Simulation summary

| Formula | Space group | Theory | Formation enthalpy [eV atom⁻¹] |
|---|---|---|---|
| Al$_{2}$CS | I$\bar{4}$2d | r²SCAN+rVV10 | -0.7 |
| PbMn$_{2}$O$_{6}$ | P$\bar{3}$1m | r2SCAN | -1.7 |